First-principles data

| Compound | Symmetry | Theory | Colour CIELAB (L*) | Colour CIELAB (a*) | Colour CIELAB (b*) | Colour CIELAB (C*) |
|---|---|---|---|---|---|---|
| hexagonal La3RuTl | P6_3/m, hexagonal | r2SCAN | 76 | 5 | 1 | 5 |
| tetragonal Sc4SiTe3 | I4/mmm, tetragonal | r2SCAN | 66 | 1 | -1 | 2 |
| tetragonal HfRh2Sc | P4/mmm, tetragonal | r2SCAN | 67 | 9 | 8 | 12 |
| hexagonal GaMgRh | P-6m2, hexagonal | r2SCAN | 80 | -2 | 1 | 2 |
| tetragonal Al2Ni2Y | I4/mmm, tetragonal | r2SCAN | 81 | -1 | 13 | 13 |
| hexagonal RhSbY | P-62m, hexagonal | r2SCAN | 72 | 0.00 | -1 | 1 |
| Mg4In5Ga | P4/mmm | r2SCAN | 95 | 0.00 | 1 | 1 |
| tetragonal Ge4In2Rh4Sr | I-42m, tetragonal | r2SCAN | 78 | 0.00 | 0.00 | 1 |
| AgZnGaAl2 | P21/m | r2SCAN | 92 | 0.00 | -1 | 1 |
| cubic InMgNa2 | F-43m, cubic | r2SCAN | 87 | 1 | 0.00 | 1 |
| monoclinic Mo6Ta | C2/m, monoclinic | r2SCAN | 81 | 1 | -1 | 2 |
| monoclinic Au4Cu3Pt | C2/m, monoclinic | r2SCAN | 84 | 0.00 | 5 | 5 |
| tetragonal BaGe6Ir4 | I-42m, tetragonal | r2SCAN | 74 | 0.00 | -1 | 1 |
| Sc6PdIn2 | P-62m | r2SCAN | 73 | 1 | 3 | 3 |
| FeNi6Pd | P4/mmm | r2SCAN | 87 | -2 | 2 | 3 |
| Ba4SrPa3O12 | Im-3m | r2SCAN | 42 | 0.00 | 0.00 | 0.00 |
| orthorhombic Au6Ca5Mg | Immm, orthorhombic | r2SCAN | 80 | 2 | 5 | 5 |
| monoclinic As5Sc6Te | C2/m, monoclinic | r2SCAN | 70 | -1 | 0.00 | 1 |
| cubic Na2RhSr6 | Fm-3m, cubic | r2SCAN | 81 | 2 | 14 | 14 |
| tetragonal AlPd5Sn | P4/mmm, tetragonal | r2SCAN | 85 | -1 | 5 | 5 |
| tetragonal CrNbTa4 | P4/mmm, tetragonal | r2SCAN | 77 | -1 | 0.00 | 1 |
| orthorhombic Cu4Nd3Sn4 | Immm, orthorhombic | r2SCAN | 75 | -1 | -1 | 1 |
| hexagonal C2PSnZr4 | P-6m2, hexagonal | r2SCAN | 77 | -1 | 9 | 9 |
| hexagonal HgSnYb | P6_3mc, hexagonal | r2SCAN | 82 | -4 | -4 | 6 |